DFT results

PS3Se4Y8 (space group R-3m, no. 166) by r2SCAN → V/N 22.8 A^3/atom
Co2O7P2 (space group P-1, no. 2) by r²SCAN+U → C44 73.4 GPa, C55 72.6 GPa, C66 79.8 GPa, C14 -8.4 GPa, C15 9.2 GPa, C16 3.6 GPa
Y2Pt4In3Si (space group P-4m2) by r2SCAN → incompressibility 123 GPa
AmMgO6Si2 (space group C2/c, no. 15) by r2SCAN → hole eff. mass (16° from [101]) 44 mₑ
Ca2LaMg5 (space group I4/mmm, no. 139) by r2SCAN → perceptual lightness L* 86, CIELAB red-green coordinate a* -2, colour coordinate b* 7, CIE 1976 a,b chroma 8
In7Ir5 (space group I4mm, no. 107) by r2SCAN → ε″ (interband, 3 eV) 10, ε″ (interband, 5 eV) 9.8
MgAgZn2 (space group Pmmn) by r2SCAN (remark: metallic, and in good metals electrons carry most of the heat) → bulk/shear modulus ratio 2.46, longitudinal sound velocity vL 4.21 km s⁻¹, speed of sound (transverse waves) 2.16 km s⁻¹, mean sound velocity vm 2.42 km s⁻¹, Debye temperature θD 286 K, amorphous limit of the lattice thermal conductivity 0.75 W m⁻¹ K⁻¹
Ba2Ag3AuGa4 (space group P-4m2) by r2SCAN → Re(ε) at 633 nm -13, imaginary permittivity ε″ at 633 nm 14
YAlSi (space group P-6m2) by r2SCAN → per-atom electron population of the occupied Y(4d) states 2.3, barycentre of the filled part of the Y 4d band referenced to the Fermi energy -2.51 eV, per-atom electron population of the occupied Al(3p) states 2.2, barycentre of the filled part of the Al 3p band referenced to the Fermi energy -4.04 eV, per-atom electron population of the occupied Si(3p) states 3.1, barycentre of the filled part of the Si 3p band referenced to the Fermi energy -3.70 eV
Gd2NiO4 (space group I4/mmm, no. 139) by r²SCAN+U → VB1–VB2 splitting in the spin channel of the VBM 0.70 eV
AgBiSe3Sr (space group P2_1/m, no. 11) by r²SCAN+rVV10 → modulus of elasticity in shear 22.6 GPa, elastic modulus (E) 58.2 GPa, transverse contraction ratio 0.29, crystallographic density Dx 6.58 g/cm³, bulk modulus −V(∂P/∂V) 44.2 GPa, AU 0.83
RaGe6N8 (space group Imm2) by r2SCAN → hole effective mass along [100] 0.78 mₑ, b-axis hole effective mass 4.6 mₑ, c-axis hole effective mass 6.1 mₑ